First-principles data

Crystal & Space group & Functional & Result \\
\hline
CmAsO3 & P2_1/m, monoclinic & r²SCAN shifted to the HSE06 gap & n(589 nm) at 12° from c 2.21; refractive index n along [010] at λ = 589 nm 2.23; principal refractive index at 589 nm (27° from a) 2.26 \\
Ag4SiSe4 & Cm, monoclinic & r²SCAN shifted to the HSE06 gap & n(589 nm) at 24° from c 3.35; refractive index n along [010] at λ = 589 nm 3.54; principal refractive index at 589 nm (18° from a) 4.11 \\
Co2O3F & Cmce & r²SCAN+U shifted to the HSE06 gap & refractive index na at 589 nm 4.06; refractive index n along [010] at λ = 589 nm 4.06; refractive index at 589 nm for light polarized along c 3.94 \\
Sr2Cu3O5 & Immm, orthorhombic & r²SCAN shifted to the HSE06 gap & refractive index na at 589 nm 2.11; refractive index n along [010] at λ = 589 nm 3.26; refractive index at 589 nm for light polarized along c 2.77 \\
RbCuThTe3 & Cmcm, orthorhombic & r²SCAN+rVV10 shifted to the HSE06 gap & refractive index na at 589 nm 3.18; refractive index n along [010] at λ = 589 nm 2.84; refractive index at 589 nm for light polarized along c 3.22 \\
Mn5Cr(PO4)6 & P1, triclinic & r²SCAN+U shifted to the HSE06 gap & index of refraction at 26° to the b-axis for a wavelength of 589 nm 2.11; n(589 nm) at 8° from c 2.21; principal refractive index at 589 nm (45° from a) 2.28 \\
K2PtBr6 & C2/m, monoclinic & r²SCAN+rVV10 shifted to the HSE06 gap & refractive index approximately perpendicular to (001) at a wavelength of 589 nm 2.34; refractive index n along [010] at λ = 589 nm 2.36; principal refractive index at 589 nm (8° from a) 2.37 \\
ScVCo2Sb2 & Pmn2_1, orthorhombic & r²SCAN shifted to the HSE06 gap & refractive index na at 589 nm 5.83; refractive index n along [010] at λ = 589 nm 6.04; refractive index at 589 nm for light polarized along c 5.65 \\
KSrPSe4 & P21/m & r²SCAN+rVV10 shifted to the HSE06 gap & n(589 nm) at 44° from c 2.28; principal refractive index at 589 nm (26° from a) 2.36; refractive index n along [010] at λ = 589 nm 2.37 \\
Na2LuWO4(PO4) & Ibca, orthorhombic & r²SCAN shifted to the HSE06 gap & refractive index na at 589 nm 1.72; refractive index n along [010] at λ = 589 nm 1.76; refractive index at 589 nm for light polarized along c 1.73 \\
BaPaTaO6 & P-31c, trigonal & r²SCAN shifted to the HSE06 gap & real part of the refractive index at 589 nm with the electric field perpendicular to c 1.98; refractive index at 589 nm for light polarized along c 1.83 \\
Na2CuMgCl5 & Cmc2_1, orthorhombic & r²SCAN shifted to the HSE06 gap & refractive index na at 589 nm 1.72; refractive index n along [010] at λ = 589 nm 1.72; refractive index at 589 nm for light polarized along c 1.71 \\
SrTe2 & I4/mcm, tetragonal & r²SCAN+rVV10 shifted to the HSE06 gap & real part of the refractive index at 589 nm with the electric field perpendicular to c 4.06; refractive index at 589 nm for light polarized along c 2.62 \\
Rh3SBr7 & P3m1, trigonal & r²SCAN+rVV10 shifted to the HSE06 gap & real part of the refractive index at 589 nm with the electric field perpendicular to c 3.26; refractive index at 589 nm for light polarized along c 2.94 \\
CsMgSbTe3 & Cmc2_1, orthorhombic & r²SCAN+rVV10 shifted to the HSE06 gap & refractive index na at 589 nm 4.53; refractive index n along [010] at λ = 589 nm 3.56; refractive index at 589 nm for light polarized along c 4.38 \\
In2GaF5 & P4/mmm, tetragonal & r²SCAN shifted to the HSE06 gap & real part of the refractive index at 589 nm with the electric field perpendicular to c 1.84; refractive index at 589 nm for light polarized along c 1.87 \\
CsLiMoF6 & C2, monoclinic & r²SCAN+U shifted to the HSE06 gap & n(589 nm) at 43° from c 1.50; refractive index n along [010] at λ = 589 nm 1.51; principal refractive index at 589 nm (45° from a) 1.53 \\
RbGeH2 & C2 & r²SCAN+rVV10 shifted to the HSE06 gap & refractive index at 589 nm normal to the bc plane 1.90; refractive index n along [010] at λ = 589 nm 1.96; refractive index at 589 nm for light polarized along c 2.34 \\
K2Au(IO3)5 & Cmc2_1, orthorhombic & r²SCAN shifted to the HSE06 gap & refractive index na at 589 nm 2.19; refractive index n along [010] at λ = 589 nm 2.08; refractive index at 589 nm for light polarized along c 1.94 \\
Sr2AgAuO4 & C2/m, monoclinic & r²SCAN shifted to the HSE06 gap & n(589 nm) at 24° from c 2.08; principal refractive index at 589 nm (26° from a) 2.51; refractive index n along [010] at λ = 589 nm 2.81 \\
GaSbTe3 & P21/m & r²SCAN+rVV10 shifted to the HSE06 gap & n(589 nm) at 47° from c 4.81; principal refractive index at 589 nm (39° from a) 5.18; refractive index n along [010] at λ = 589 nm 5.86 \\
NaEuP3O9 & P-1, triclinic & r²SCAN shifted to the HSE06 gap & principal refractive index at 589 nm (29° from a) 1.58; n(589 nm) at 34° from c 1.60; index of refraction at 35° to the b-axis for a wavelength of 589 nm 1.61 \\
K3Sr2RuO6 & C2/m & r²SCAN shifted to the HSE06 gap & refractive index approximately perpendicular to (001) at a wavelength of 589 nm 2.01; principal refractive index at 589 nm (6° from a) 2.07; refractive index n along [010] at λ = 589 nm 2.08 \\
Ca8P5Br & I-4, tetragonal & r²SCAN shifted to the HSE06 gap & real part of the refractive index at 589 nm with the electric field perpendicular to c 3.02; refractive index at 589 nm for light polarized along c 3.08 \\